Calculated properties

Within r2SCAN+rVV10, orthorhombic BaSc₂Se₄ (Cmcm) is found to have a calculated lowest direct bandgap of 1.22 eV.

Within HSE06, triclinic CoTi(PO₄)₂ (P-1) is found to have a calculated lowest direct bandgap of 3.51 eV.

Within HSE06, Mg2Mn3O8 (R3m) is found to have a maximum absolute local magnetic moment on Mn (atomic-sphere integration) of 2.65 μ_B.

orthorhombic EuLuAgTe₃ (Cmcm) was studied in r2SCAN+rVV10, where its effective mass of holes in the a direction equals 11 m₀ and its c-axis hole effective mass equals 44 m₀.